Computed values

formula & space group & case & theory & remark & result \\
\hline
MgCo6Ge6 & P6/mmm, No. 191 & +3.6% strain along the [11-20] axis, no transverse cell relaxation & DFT-PBEsol & - & density of states within about 0.4 eV of the Fermi level 0.646 states/eV per atom; energy relative to the unstrained cell 14.10 meV/atom; uniaxial stress, positive in tension 9.708 GPa \\
LaFe4P12 & Im-3, No. 204 & +1.5% equibiaxial strain in (001) & DFT (LDA) & doubtful & density of states within about 0.4 eV of the Fermi level 0.290 states/eV per atom \\